Calculations on tetragonal Be$_6$SiO$_8$ [I$\bar{4}$2m] with r2SCAN yield a G of 137 GPa and a Young's modulus of 333 GPa.